{"formula": "slab model of the tetragonal ZrO2 (101) surface (P42/nmc, free-standing, 6 cation layers)", "case": "indexed on a 3.6 × 3.6 × 5.2 Å cell, with 2 H2O taken up on each face, doped with 2 Al for Zr and 1 O vacancy per 45 Å² cell, dopants in the middle layers", "xc": "LDA on r2SCAN+rVV10 geometries", "remark": "not checked against measurements; the doped film is only metastable; sensitive to the arrangement of H", "magnitude of the change on doping in the vacuum-level step [eV]": 0.57}